Calculated properties

## TiSiO4 [F-43m], neutral Ti vacancy, 24-atom cell
DFT-PBEsol results
net spin moment of the cell: 4 μB
largest spin moment on one atom: 0.664 μB

## ordered WS₁.₂₅Se₀.₇₅ [P1], neutral Se-on-S antisite (Se(S)) (site 5 of 5), 24-atom cell, from the pure elements
DFT (LDA) results
remark: doubtful: it includes the strain energy of another functional's geometry
formation energy: 0.67 eV

## Al₅Ag [P2/m], B at the Al position (B(Al)) (next to 1 Ag and 11 Al), 1 in 30
DFT (r2SCAN) results
remark: doubtful: it includes the strain energy of another functional's geometry
substitution energy: 2.01 eV

## TiZrSnSiO8 [P-1]
hybrid DFT (HSE06) results
remark: doubtful: it includes the strain energy of another functional's geometry
energy of mixing from TiSn2SiO8 and TiZr2SiO8 in the C2/m structure: 12.30 meV/atom

## Pt₃Se₄Te₂ [P3m1]
PBE+D3(BJ) results
lattice constant a: 3.875 Å
lattice constant c: 14.55 Å
density: 10.15 g/cm³
mean distance to the nearest neighbour: 2.581 Å
mean spacing of the layers: 14.55 Å

## Li2HCl [R-3m], (10-10) surface, 3.8 Å film
HSE06@PBE results
calculated smallest direct gap: 4.697 eV

## TiSi3C4 [P3m1], (11-20) surface, 6.3 Å film
DFT-PBE results
remark: doubtful: it includes the strain energy of another functional's geometry
surface energy: 2.32 J/m2

## InGaAl2Sb4 [P222], Cd substituting for Al (6-fold site), 1 in 8
DFT-PBE results
remark: doubtful: it includes the strain energy of another functional's geometry
substitution energy: -0.09 eV

## Sn₄Cu₃Au (010) [C2/m], 6.3 Å film
WC results
density of states within about 0.2 eV of the Fermi level: 0.486 states/eV per atom

## VTiSi₄ [F222]
SevenNet-0 (machine-learned potential) results
bulk modulus: 168 GPa

## ordered Sr₀.₅Ca₀.₅H₂ (010) [Pmc2₁], 13.9 Å film
DFT (LDA) results
electron affinity: 1.42 eV

## InBi₂SbTe₃Se₃ [Cm], 2D form, 1 layer
PBE+D3(BJ) results
mean distance to the nearest neighbour: 2.854 Å
height between the outermost atoms: 7.369 Å
lattice constant a: 4.174 Å
lattice constant b: 7.280 Å

## Co3Ge2 [P-6m2], (11-20) surface, 7.7 Å film
DFT-PBE results
magnetic moment: 0.46 μB/atom

## CoMnTaSc [P4mm]
SevenNet-0 (machine-learned potential) results
volume: 14.4 Å³/atom

## ZnAl2O4 spinel [Fd-3m], neutral H interstitial, 28-atom cell
PBE0@PBE results
calculated gap between filled and empty levels: 2.839 eV
net spin moment of the cell: 1 μB
largest spin moment on one atom: 0.201 μB

## BNbO₄ (110) [I4₁/amd], 6.5 Å film
DFT (LDA) results
mean distance to the nearest neighbour: 1.559 Å
distance between the film's outermost nuclei: 6.109 Å
shortest distance between two atoms: 1.453 Å